Within r2SCAN, Rh2PdSn4 (space group C2/m) is found to have a unscreened plasma energy of free electrons of 4.23 eV, a least unscreened plasma energy over polarisations of 3.30 eV, a lowest plasmon of 15.43 eV, a plasmonic quality −ε1/ε2 at 633 nm of 0.15, a sunlight absorbed by an opaque piece of 42 % and a daylight through a 10 nm film of 27 %.